{"compound": "Hf adatom on a free-standing graphene sheet with a C monovacancy edged by 3 N dopants, one on each rim site", "system": "transition-state structure for through-plane migration across the sheet", "method": "r2SCAN+rVV10", "distance from the sheet's mid-plane [Å]": 1.32, "net atomic charge of Hf from Bader analysis [e]": 1.77, "shortest Hf–N distance d_min [Å]": 1.89, "shortest Hf–C distance d_min [Å]": 2.57, "sheet distortion energy (E_dist) [eV]": 4.55}
{"compound": "one sodium atom on an unsupported 1T-HfS₂ monolayer with two sulfur vacancies, one on each side, at the closest possible distance", "system": "at the preferred binding site", "method": "r2SCAN+rVV10", "distance from the sheet's mid-plane [Å]": 3.27, "net atomic charge of Na from Bader analysis [e]": 0.91, "shortest Na–S distance d_min [Å]": 2.69}
{"compound": "one Ir atom on free-standing graphene with a Stone-Wales defect", "system": "at the site where it adsorbs", "method": "r2SCAN+rVV10", "remark": "this method missed its lab check; the atom heals the defect", "distance from the sheet's mid-plane [Å]": 1.18}
{"compound": "one Li atom on free-standing monolayer 1H-NbS2 with two S vacancies, one in each face and as close as they can be", "system": "where it lands", "method": "rev-vdW-DF2", "remark": "the same calculation in r2SCAN+rVV10 missed its lab check", "distance from the sheet's mid-plane [Å]": 3.01}
{"compound": "one Zr atom on free-standing monolayer 1H-MoS2 with Nb in place of one Mo", "system": "at the transition state for passing through", "method": "r2SCAN+rVV10", "distance from the sheet's mid-plane [Å]": 0.58, "net atomic charge of Zr from Bader analysis [e]": 1.68, "Hirshfeld spin population of Zr, N↑ − N↓ [μ_B]": 0.21, "spin moment of the whole cell (N↑ − N↓) [μ_B]": 1, "shortest Zr–S distance d_min [Å]": 2.31, "shortest Zr–Mo distance d_min [Å]": 2.50}
{"compound": "one Bi atom on free-standing monolayer 1H-TaS2 with one Ta vacancy", "system": "at the transition state for passing through", "method": "rev-vdW-DF2", "distance from the sheet's mid-plane [Å]": 1.47, "net atomic charge of Bi from Bader analysis [e]": 1.14, "Hirshfeld spin population of Bi, N↑ − N↓ [μ_B]": 0.00, "spin moment of the whole cell (N↑ − N↓) [μ_B]": 0, "shortest Bi–S distance d_min [Å]": 2.57, "sheet distortion energy (E_dist) [eV]": 1.77}
{"compound": "one Ru atom on free-standing pristine monolayer 1H-NbS2", "system": "at the transition state for passing through", "method": "rev-vdW-DF2", "distance from the sheet's mid-plane [Å]": 0.38, "net atomic charge of Ru from Bader analysis [e]": 0.16, "Hirshfeld spin population of Ru, N↑ − N↓ [μ_B]": 0.00, "spin moment of the whole cell (N↑ − N↓) [μ_B]": 0, "shortest Ru–S distance d_min [Å]": 2.30, "shortest Ru–Nb distance d_min [Å]": 2.38}
{"compound": "one Co atom on free-standing monolayer h-BN with a divacancy", "system": "at the transition state for passing through", "method": "r2SCAN+rVV10", "distance from the sheet's mid-plane [Å]": 0.03, "net atomic charge of Co from Bader analysis [e]": 0.84, "Hirshfeld spin population of Co, N↑ − N↓ [μ_B]": 2.29, "spin moment of the whole cell (N↑ − N↓) [μ_B]": 3, "shortest Co–N distance d_min [Å]": 1.84, "shortest Co–B distance d_min [Å]": 2.09}
{"compound": "one Fe atom on a perfect, vacancy-free 1H-WSe₂ ML sheet (freestanding)", "system": "transition-state structure for through-plane migration across the sheet", "method": "r2SCAN+rVV10", "remark": "the saddle is unconfirmed", "distance from the sheet's mid-plane [Å]": 2.93, "net atomic charge of Fe from Bader analysis [e]": 0.47, "Hirshfeld spin population of Fe, N↑ − N↓ [μ_B]": 3.34, "spin moment of the whole cell (N↑ − N↓) [μ_B]": 4, "shortest Fe–Se distance d_min [Å]": 2.24, "sheet distortion energy (E_dist) [eV]": 0.29}
{"compound": "one rhodium atom on an unsupported 1T-HfS₂ monolayer with two sulfur vacancies, one on each side, at the closest possible distance", "system": "at the site where it adsorbs", "method": "r2SCAN+rVV10", "remark": "this method missed its lab check", "distance from the sheet's mid-plane [Å]": 1.52}
{"compound": "one Ni atom on free-standing pristine monolayer 1H-WSe2", "system": "at the transition state for passing through", "method": "r2SCAN+rVV10", "distance from the sheet's mid-plane [Å]": 0.00, "net atomic charge of Ni from Bader analysis [e]": -0.03, "Hirshfeld spin population of Ni, N↑ − N↓ [μ_B]": 0.00, "spin moment of the whole cell (N↑ − N↓) [μ_B]": 0, "shortest Ni–W distance d_min [Å]": 2.25, "shortest Ni–Se distance d_min [Å]": 2.52}
{"compound": "one Au atom on free-standing pristine monolayer 1H-WSe₂, at 2% biaxial tension", "system": "at the site where it adsorbs", "method": "r2SCAN+rVV10", "remark": "this method missed its lab check", "distance from the sheet's mid-plane [Å]": 3.72}
{"compound": "one V atom on free-standing pristine hexagonal bilayer SiO2", "system": "where it lands", "method": "r2SCAN+rVV10", "remark": "this method missed its lab check", "distance from the sheet's mid-plane [Å]": 4.37}
{"compound": "one Pb atom on suspended single-layer h-BN with a double vacancy", "system": "transition-state structure for through-plane migration across the sheet", "method": "r2SCAN+rVV10", "distance from the sheet's mid-plane [Å]": 0.00, "net atomic charge of Pb from Bader analysis [e]": 0.88, "Hirshfeld spin population of Pb, N↑ − N↓ [μ_B]": 0.00, "spin moment of the whole cell (N↑ − N↓) [μ_B]": 0, "shortest Pb–N distance d_min [Å]": 2.08, "shortest Pb–B distance d_min [Å]": 2.17}
{"compound": "one Co atom on free-standing monolayer 1H-WSe2 with two neighbouring empty Se columns", "system": "at the transition state for passing through", "method": "r2SCAN+rVV10", "distance from the sheet's mid-plane [Å]": 0.00, "net atomic charge of Co from Bader analysis [e]": -0.34, "Hirshfeld spin population of Co, N↑ − N↓ [μ_B]": 1.02, "spin moment of the whole cell (N↑ − N↓) [μ_B]": 1, "shortest Co–W distance d_min [Å]": 2.22, "shortest Co–Se distance d_min [Å]": 2.60}
{"compound": "single Pt atom on a freestanding 1L graphene sheet with no defects", "system": "transition-state structure for through-plane migration across the sheet", "method": "r2SCAN+rVV10", "distance from the sheet's mid-plane [Å]": 0.77, "net atomic charge of Pt from Bader analysis [e]": 0.43, "shortest Pt–C distance d_min [Å]": 1.91, "sheet distortion energy (E_dist) [eV]": 14.46}